DFT results

We ran MACE-MPA-0 (machine-learned potential) on TiTl₂LiCl₆ in R-3, #148 (remark: without LO-TO splitting) and found that its highest-frequency Γ mode without LO–TO splitting is 286 cm-1.
When a neutral native C interstitial (Cᵢ) in Hf₆CN in P-31c, #163 (32 atoms per supercell, pure elements as reference) is calculated with SevenNet-0 (machine-learned potential), the E_f is -2.08 eV.